{"compound": "rhombohedral Sr2NH", "space_group": "R-3m, No. 166", "system": "neutral point defect Cu_{i}, calculated in a cell of 28 atoms", "method": "AK13", "total magnetic moment per cell [μB]": 1, "largest atomic spin magnetic moment [μB]": 0.185}